## orthorhombic O6 Rb1 Se1 Ta1 (space group Aem2)
r²SCAN results
magnetic moment: 0.00 μB per atom